DFT results

Q: What does r2SCAN give for an O atom (bonded to 2 Ga and 1 Zn; 3.51 Å from the defect) at interstitial H (charge -1; as H on metal; nearest metals In at 1.9 Å, In at 2.0 Å, Zn at 2.2 Å, Ga at 3.2 Å and Zn at 3.3 Å) in amorphous InGaZnO4 of low density (5.53 g/cm³) (remark: not checked against measurements; a learned potential made the glass; usually not the lowest form at this charge; without the cell's charged background, about 0.2 eV higher per unit of positive charge; with the core hole its sign may differ)?
A: The O 1s binding energy shift in the initial-state approximation, relative to the O mean in the pristine film is 0.40 eV and the initial-state O 1s core-level shift (CLS) from the same atom's binding energy in the pristine structure is -0.03 eV.